Calculated properties

- Cs2S2O5 [P2_1/m]: the Bethe-Salpeter equation (on r2SCAN's bands) binding energy of the lowest singlet exciton by the Bethe-Salpeter equation 1.803 eV, height of the first bright exciton above the lowest singlet 59 meV, separation of the lowest singlet from the first that isn't dark 59 meV, total oscillator strength of the first bright exciton 1.05 per nm³, best-polarised oscillator strength of the first bright exciton 3.2 per nm³, height of the lowest singlet exciton above the lowest triplet 1527.6 meV
- Li13(PNO3)(PO4)3 [Pm], gap: G0W0: the Bethe-Salpeter equation (on r2SCAN's bands) binding energy of the lowest singlet exciton by the Bethe-Salpeter equation 0.893 eV, separation of the lowest singlet from the first that isn't dark 0.000 meV, height of the lowest singlet exciton above the lowest triplet 40.6 meV
- ordered Cs0.5Rb0.5Cl [Fm-3m]: the Bethe-Salpeter equation (on r2SCAN's bands) binding energy of the lowest singlet exciton by the Bethe-Salpeter equation 0.854 eV, height of the first bright exciton above the lowest singlet 0.000 meV, separation of the lowest singlet from the first that isn't dark 0.000 meV, total oscillator strength of the first bright exciton 12.71 per nm³, best-polarised oscillator strength of the first bright exciton 12.7 per nm³, height of the lowest singlet exciton above the lowest triplet 194.7 meV
- MgHgCl3 [Immm]: the Bethe-Salpeter equation (on r2SCAN's bands) binding energy of the lowest singlet exciton by the Bethe-Salpeter equation 0.444 eV, height of the first bright exciton above the lowest singlet 0.000 meV, separation of the lowest singlet from the first that isn't dark 0.000 meV, total oscillator strength of the first bright exciton 1.85 per nm³, best-polarised oscillator strength of the first bright exciton 5.5 per nm³, height of the lowest singlet exciton above the lowest triplet 269.6 meV
- FeOCl-type HfNCl: the Bethe-Salpeter equation (on r2SCAN's bands) binding energy of the lowest singlet exciton by the Bethe-Salpeter equation 0.360 eV, height of the first bright exciton above the lowest singlet 0.000 meV, total oscillator strength of the first bright exciton 0.72 per nm³, best-polarised oscillator strength of the first bright exciton 2.2 per nm³
- RaGeO3 [C2/c], gap: G0W0: the Bethe-Salpeter equation (on r2SCAN's bands) binding energy of the lowest singlet exciton by the Bethe-Salpeter equation 0.737 eV, height of the first bright exciton above the lowest singlet 249 meV, separation of the lowest singlet from the first that isn't dark 0.000 meV, total oscillator strength of the first bright exciton 0.50 per nm³, best-polarised oscillator strength of the first bright exciton 1.5 per nm³, height of the lowest singlet exciton above the lowest triplet 185.1 meV
- rhombohedral SbI3: the Bethe-Salpeter equation (on r2SCAN's bands) binding energy of the lowest singlet exciton by the Bethe-Salpeter equation 0.270 eV
- MoO3·H2O [P-1]: the Bethe-Salpeter equation (on r2SCAN's bands) binding energy of the lowest singlet exciton by the Bethe-Salpeter equation 2.017 eV, height of the first bright exciton above the lowest singlet 981 meV, separation of the lowest singlet from the first that isn't dark 102 meV, height of the lowest singlet exciton above the lowest triplet 277.9 meV
- AgScCl4 [P2/c]: the Bethe-Salpeter equation (on r2SCAN's bands) binding energy of the lowest singlet exciton by the Bethe-Salpeter equation 0.777 eV, height of the first bright exciton above the lowest singlet 126 meV, total oscillator strength of the first bright exciton 0.78 per nm³, best-polarised oscillator strength of the first bright exciton 2.3 per nm³, height of the lowest singlet exciton above the lowest triplet 146.0 meV
- KWO2N [C2/c]: the Bethe-Salpeter equation (on r2SCAN's bands) binding energy of the lowest singlet exciton by the Bethe-Salpeter equation 1.515 eV, height of the first bright exciton above the lowest singlet 1 meV, separation of the lowest singlet from the first that isn't dark 1 meV, total oscillator strength of the first bright exciton 5.17 per nm³, best-polarised oscillator strength of the first bright exciton 15.5 per nm³, height of the lowest singlet exciton above the lowest triplet 250.5 meV
- CsTa(PO4)2 [P-3], gap: G0W0: the Bethe-Salpeter equation (on r2SCAN's bands) binding energy of the lowest singlet exciton by the Bethe-Salpeter equation 1.520 eV, height of the first bright exciton above the lowest singlet 223 meV, separation of the lowest singlet from the first that isn't dark 153 meV, total oscillator strength of the first bright exciton 0.56 per nm³, best-polarised oscillator strength of the first bright exciton 0.8 per nm³, height of the lowest singlet exciton above the lowest triplet 138.6 meV
- brucite-type Cd(OH)2: the Bethe-Salpeter equation (on r2SCAN's bands) binding energy of the lowest singlet exciton by the Bethe-Salpeter equation 0.481 eV, height of the lowest singlet exciton above the lowest triplet 53.3 meV
- Na2O [Fm-3m]: the Bethe-Salpeter equation (on r2SCAN's bands) binding energy of the lowest singlet exciton by the Bethe-Salpeter equation 0.637 eV, height of the first bright exciton above the lowest singlet 0.000 meV, total oscillator strength of the first bright exciton 3.64 per nm³, best-polarised oscillator strength of the first bright exciton 3.6 per nm³, height of the lowest singlet exciton above the lowest triplet 97.5 meV
- α-CdCrO4: the Bethe-Salpeter equation (on r2SCAN's bands) binding energy of the lowest singlet exciton by the Bethe-Salpeter equation 1.249 eV, height of the first bright exciton above the lowest singlet 316 meV, separation of the lowest singlet from the first that isn't dark 0.000 meV, total oscillator strength of the first bright exciton 0.39 per nm³, best-polarised oscillator strength of the first bright exciton 1.2 per nm³, height of the lowest singlet exciton above the lowest triplet 459.3 meV
- Zn2SCl2 [I-4m2]: the Bethe-Salpeter equation (on r2SCAN's bands) binding energy of the lowest singlet exciton by the Bethe-Salpeter equation 0.345 eV, height of the first bright exciton above the lowest singlet 0.000 meV, total oscillator strength of the first bright exciton 1.98 per nm³
- K3VO4 [I-42m], gap: G0W0: the Bethe-Salpeter equation (on r2SCAN's bands) binding energy of the lowest singlet exciton by the Bethe-Salpeter equation 3.009 eV, height of the first bright exciton above the lowest singlet 420 meV, height of the lowest singlet exciton above the lowest triplet 265.8 meV